crystal	symmetry	system	theory	remark	result	measured
monoclinic ordered Sn<sub>0.25</sub>Ge<sub>0.25</sub>Si<sub>0.5</sub>O<sub>2</sub>	C2	+1.5% biaxial strain in the (001) plane	r²SCAN	-	computed bandgap energy 4.16 eV	-
low-temperature CrI<sub>3</sub>	-	-	rVV10	-	minimum optical phonon frequency ω<sub>min</sub> at the Γ point (imaginary modes negative) 52.90 1/cm	-
K2CaC2O6	R-3m	+1.5% biaxial strain in the (0001) plane	PBEsol+D3	-	hole effective mass (harmonic mean over directions) 2.304 m_0	-
monoclinic ordered Sn<sub>0.0625</sub>Si<sub>0.25</sub>Ge<sub>0.6875</sub>	Pm	-1% biaxial strain in the (010) plane	r²SCAN	-	elastic strain energy 2.791 meV per atom; avg. in-plane stress (+ = tension) -1.833 GPa	-
tetragonal RhTi<sub>2</sub>	I4/mcm	-	revTPSS	-	cell volume per atom 16.0 Å3/atom	-
trigonal ordered In<sub>0.5</sub>Ga<sub>0.5</sub>P	P3m1	+1.5% shear strain between [11-20] and [1-100]	GW (G₀W₀@PBE)	-	computed bandgap energy 1.34 eV	unstrained In0.5Ga0.5P (alloy, F-43m): band gap 1.98 eV
wurtzite SnC	P63mc	-	PBE0@PBE	-	computed lowest direct bandgap 2.154 eV	-
tetragonal Ga<sub>2</sub>SbBi	P4mm	at 6 GPa	vdW-DF2	doubtful: it relaxed to a cell whose proportions differ from the given one's by over 8%	cell volume per atom 27.1 Å3/atom	-